Simulation summary

formula	symmetry	case	method	remark	substitution energy E_sub [eV]
tetragonal Sr2MgAu4Si3	P-4m2, #115	point defect Ge_Si (4-fold site), 1 in every 12 substituted	MACE-MPA-0 (machine-learned potential)	-	-0.19
tetragonal Pt9ZnSn2	P4/mmm, #123	point defect Pb_Sn, 1 in every 8 substituted	optB88-vdW	doubtful: it includes the strain energy of another functional's geometry	1.00
B2 NiAl	-	point defect Re_Ni, 1 in every 16 substituted	r²SCAN	-	1.33
Ga4NP2As	Cm	Te substituting for P (site 2 of 4), 1 in 12	mBEEF	doubtful: it includes the strain energy of another functional's geometry	1.47
rhombohedral MgVI4	R-3m, #166	point defect Sr_Mg, 1 in every 4 substituted	MACE-MPA-0+D3(BJ) (machine-learned potential)	-	-1.37
monoclinic Fe5Pt4Pd	P2/m, #10	point defect Cr_Fe (next to 4 Fe, 2 Pd and 6 Pt), 1 in every 20 substituted	GGA-PBEsol	doubtful	-0.10
hexagonal CrNi5	P-62m, #189	point defect Mn_Ni (next to 3 Cr and 9 Ni), 1 in every 30 substituted	GGA-PBEsol	doubtful	0.08
Y4CuSeS2	P2/m	Te substituting for Se, 1 in 4	GGA-PBEsol	-	1.32
trigonal Ni2In3	P-3m1, #164	point defect Na_In (11-fold site), 1 in every 27 substituted	HSE	-	1.29
monoclinic Ge3Si2	C2/c, #15	point defect Ga_Ge (site 1 of 3), 1 in every 18 substituted	r²SCAN	-	0.41
BaAlBO3F2	P-62c	P substituting for O, 1 in 18	r²SCAN	-	8.01
Ba4PbSeI2	P2/m	S substituting for I (site 1 of 2), 1 in 8	GGA-PBEsol	-	-0.12
monoclinic ZrTiSe4	P2/m, #10	point defect Hf_Zr, 1 in every 4 substituted	r²SCAN+D3(BJ)	-	0.05
monoclinic WAs2	C2/m, #12	point defect Re_W, 1 in every 12 substituted	SG4	doubtful: it includes the strain energy of another functional's geometry	0.36
cubic HfGe	Fm-3m, #225	point defect Si_Ge, 1 in every 16 substituted	N12	-	-0.20
trigonal In6TeS3Se2	P3m1, #156	point defect P_S (site 2 of 3), 1 in every 9 substituted	GGA-PBEsol	doubtful: it includes the strain energy of another functional's geometry	1.53